Calculated properties

WCl5 adsorbed on a full inhibitor layer of acetic acid (bound by AcOH + OH* → C2H3O2* + H2O; 3.4 per nm²), less one molecule per cell, on amorphous SiO2 with 4.1 OH per 100 Å² of surface (1.45 nm² cell) was studied in transition-state theory on rev-vdW-DF2//r2SCAN+rVV10 (remark: not checked against measurements; one patch of a glass that a learned potential made; the slab has a lower form; with estimated vibrations), where its Arrhenius parameter E_a of molecular desorption at 400 °C equals 1.08 eV, its log10 of the rate constant for non-dissociative desorption in s⁻¹ at 250 °C equals 7.5, its log10 of the rate constant for non-dissociative desorption in s⁻¹ at 400 °C equals 9.8 and its log10 of the rate constant for non-dissociative desorption in s⁻¹ at 550 °C equals 11.3.